| compound | space group | system | functional | result |
|---|---|---|---|---|
| scandium tantalate | P2/m | two-dimensional (2D) nanosheet, thickness of 2 layers | HSE06+D3(BJ) | theoretical lowest direct band-gap energy E_dir 5.123 eV |
| GaTi2Ge3 | Amm2 | neutral vacancy on the Ti sublattice (VTi) (site 1 of 2), 54-atom supercell, referenced to the pure elements | PBEsol | E_f 2.8 eV |
| Co6CaAs4 | P-6m2 | - | mBEEF | electronic DOS in a window of about ±0.4 eV centered on the Fermi energy 0.654 states/eV per atom |
| (001)-oriented Al2NiTi surface | Cmcm | 12.5-Å-thick slab | MEAM (force field) | surface energy σ 1.9 J m-2 |